Compound; Space group; Case; Method; Result
rhombohedral Mg4Ta2WO12; #148; (10-17) surface plane; r2SCAN; E_vac − E_VBM 7.1 eV
K2NaGaH2F4; I4/mmm; -; r2SCAN+rVV10; calculated bandgap energy 5.9 eV